First-principles data

HSE predicts that Ta2Fe7NiRh2 (Pm) (far pair) (remark: doubtful: it includes the strain energy of another functional's geometry) has a defect pairing energy (negative when pairing is favourable) of -0.102 eV.
r²SCAN gives Nb2Mg3O7F (Cm) (two widely spaced dopants) (remark: doubtful: it includes the strain energy of another functional's geometry) a defect pairing energy (negative when pairing is favourable) of -0.015 eV.
PET-OMAD-S (machine-learned potential) gives Sn2Au9W (P1) (pair arrangement: intermediate) a defect pairing energy (negative when pairing is favourable) of -0.222 eV.
TM gives Ru17Zr (C2/m) (near pair) (remark: doubtful: it includes the strain energy of another functional's geometry) a defect pairing energy (negative when pairing is favourable) of 0.219 eV.
rev-vdW-DF2+U predicts that TiSr5BaO8 (P1) (near pair) (remark: doubtful: it includes the strain energy of another functional's geometry) has a defect pairing energy (negative when pairing is favourable) of -0.097 eV.
r²SCAN predicts that Na10Pd5S9O (P1) (far pair) (remark: doubtful: the reference from which the result counts may be unsound) has a defect pairing energy (negative when pairing is favourable) of -0.091 eV.
PET-OMat-S (machine-learned potential) predicts that Mg7BiTe8 (P-4m2) (far pair) (remark: doubtful: the cell, or its vacuum, may be too small for this result) has a defect pairing energy (negative when pairing is favourable) of 0.230 eV.
PET-MAD-S 1.6 (machine-learned potential) predicts that Ni16Cu2Al27 (C2/m) (near pair) has a defect pairing energy (negative when pairing is favourable) of 0.065 eV.
PET-OMat-S (machine-learned potential) predicts that Cu3Ni3Co11Fe (P31m) (pair arrangement: intermediate) has a defect pairing energy (negative when pairing is favourable) of 0.056 eV.
DFT-LDA predicts that AuAs2OF11 (P1) (middle pair) (remark: doubtful: it includes the strain energy of another functional's geometry) has a defect pairing energy (negative when pairing is favourable) of 0.066 eV.
r2SCAN+rVV10 gives NiAl7Cu4O16 (Cmm2) (near pair) (remark: doubtful: it includes the strain energy of another functional's geometry) a defect pairing energy (negative when pairing is favourable) of 0.518 eV.
OFR2 predicts that Ta4B7P (Pmm2) (pair arrangement: intermediate) (remark: doubtful: it includes the strain energy of another functional's geometry) has a defect pairing energy (negative when pairing is favourable) of -0.943 eV.
r²SCAN predicts that Ag8InTe6 (P1) (near pair) (remark: doubtful: the cells may differ in a second way, such as a distortion that only some of them made, so their differences needn't come from the stated change) has a defect pairing energy (negative when pairing is favourable) of -0.392 eV.
r²SCAN predicts that Fr6Ga8Sn (Cm) (middle pair) has a defect pairing energy (negative when pairing is favourable) of 0.007 eV.
r²SCAN gives Te3Se8IO3 (P1) (two widely spaced dopants) (remark: doubtful: it includes the strain energy of another functional's geometry) a defect pairing energy (negative when pairing is favourable) of -0.044 eV.
CHGNet 0.3.0 (machine-learned potential) gives K8BC7 (P1) (pair arrangement: intermediate) a defect pairing energy (negative when pairing is favourable) of 0.084 eV.
vdW-DF3-opt2 predicts that CoZn5Ti6N2 (Imma) (two widely spaced dopants) (remark: doubtful: it includes the strain energy of another functional's geometry) has a defect pairing energy (negative when pairing is favourable) of -0.026 eV.
BEEF-vdW gives Ga9TeSe5S3 (P31m) (pair arrangement: intermediate) (remark: doubtful: it includes the strain energy of another functional's geometry) a defect pairing energy (negative when pairing is favourable) of -0.067 eV.
HSE predicts that Bi2Ag5MgSe8 (I-4m2) (two widely spaced dopants) (remark: doubtful: it includes the strain energy of another functional's geometry) has a defect pairing energy (negative when pairing is favourable) of -0.009 eV.
PET-OMAD-S (machine-learned potential) gives Sn3TiSAsSe6 (Cm) (near pair) (remark: doubtful: it includes the strain energy of another functional's geometry) a defect pairing energy (negative when pairing is favourable) of -0.577 eV.
Stillinger-Weber (force field) predicts that Cd9Se3Te5S (P31m) (close pair) has a defect pairing energy (negative when pairing is favourable) of 0.103 eV.
PET-OMat-S (machine-learned potential) predicts that Rh5PtNb2 (Fmm2) (near pair) has a defect pairing energy (negative when pairing is favourable) of 0.049 eV.
SOGGA predicts that Hg2B23P10As10Sb5 (P1) (pair arrangement: intermediate) (remark: doubtful: it includes the strain energy of another functional's geometry) has a defect pairing energy (negative when pairing is favourable) of -0.660 eV.
WC predicts that In8AlAs9 (Cm) (near pair) (remark: doubtful: it includes the strain energy of another functional's geometry) has a defect pairing energy (negative when pairing is favourable) of -0.011 eV.
GAM gives Sr2Ca2La4In7Sn (Cm) (middle pair) (remark: doubtful: it includes the strain energy of another functional's geometry) a defect pairing energy (negative when pairing is favourable) of 0.022 eV.
BEEF-vdW gives Zn7NbSe8 (Cm) (near pair) (remark: doubtful: it includes the strain energy of another functional's geometry) a defect pairing energy (negative when pairing is favourable) of -0.500 eV.
GGA-PBEsol predicts that Cd5InHg2Zn4S12 (P3m1) (far pair) (remark: doubtful: the reference from which the result counts may be unsound) has a defect pairing energy (negative when pairing is favourable) of 0.035 eV.
OFR2 gives Al4Pt7Sn (Cm) (near pair) (remark: doubtful: it includes the strain energy of another functional's geometry) a defect pairing energy (negative when pairing is favourable) of 0.880 eV.
HSE predicts that BiHg5Te6 (P1) (two widely spaced dopants) (remark: doubtful: it includes the strain energy of another functional's geometry) has a defect pairing energy (negative when pairing is favourable) of -1.045 eV.
r2SCAN+rVV10 gives CdZn8Se9 (P1) (two widely spaced dopants) a defect pairing energy (negative when pairing is favourable) of -0.013 eV.
HISS gives Al8Rh7Co (Fd-3m) (two widely spaced dopants) (remark: doubtful: it includes the strain energy of another functional's geometry) a defect pairing energy (negative when pairing is favourable) of 0.002 eV.
MACE-MPA-0 (machine-learned potential) predicts that In2Al9GeAs2Sb10 (P3m1) (middle pair) (remark: doubtful: the cell, or its vacuum, may be too small for this result) has a defect pairing energy (negative when pairing is favourable) of 0.036 eV.